Computed values

Q: What does DFT (r2SCAN) give for In$_2$Ga$_2$P$_3$As in Pm, monoclinic?
A: The electron band mass is 0.09 m_e.

Q: What does rev-vdW-DF2 give for HfPtS4 in P2/m?
A: The electron band mass is 0.43 m_e.

Task: estimate the PBE+D3(BJ) result for MoSeTe in P6$_3$mc, hexagonal.
Answer: electron band mass 0.49 m_e

Q: What does DFT-PBEsol give for Ba$_3$SrTa$_2$O$_9$ in P$\bar{3}$m1, trigonal (-0.8% biaxial strain in the (11-20) plane)?
A: The electron band mass is 0.67 m_e.

Q: What does DFT-PBE give for ordered GaP$_{0.625}$As$_{0.375}$ in Pm, monoclinic?
A: The electron band mass is 0.14 m_e.

Q: What does DFT-PBE give for ordered ZnSe$_{0.25}$Te$_{0.75}$ in R3m, rhombohedral?
A: The electron band mass is 0.08 m_e.

Task: estimate the optB88-vdW result for ordered Hf$_{0.5}$Zr$_{0.5}$O$_2$ in I4$_1$/a, tetragonal (+1.5% uniaxial strain along [001]).
Answer: electron band mass 0.88 m_e

Q: What does DFT-PBEsol give for SrSi$_6$N$_8$ in Imm2, orthorhombic (+1.5% shear strain between [001] and [100]) (remark: doubtful)?
A: The electron band mass is 1.33 m_e.

Q: What does DFT (r2SCAN) give for AgNbO$_3$ in Pm$\bar{3}$m, cubic?
A: The electron band mass is 0.41 m_e.

Q: What does LAK give for InGaPAs in P$\bar{4}$m2, tetragonal (+1.5% biaxial strain in the (001) plane)?
A: The electron band mass is 0.07 m_e.

Q: What does DFT-PBE give for Ge3Si3N8 in C2 (-1% biaxial strain in the (010) plane)?
A: The electron band mass is 0.36 m_e.

Task: estimate the DFT (r2SCAN) result for wolframite NiWO$_4$ (-0.75% biaxial strain in the (001) plane).
Answer: electron band mass 0.98 m_e